Computed values

r2SCAN predicts that Ce3Pt3In2Sn in Amm2 has an electrons per atom (filled shells, Ce 5d) of 2.2, a band centre from the Fermi level (filled shells, Ce 5d) of -2.56 eV, an electrons per atom (filled shells, Ce 4f) of 1.2, a band centre from the Fermi level (filled shells, Ce 4f) of -0.23 eV, an electrons per atom (filled shells, Pt 5d) of 8.9 and a band centre from the Fermi level (filled shells, Pt 5d) of -3.42 eV.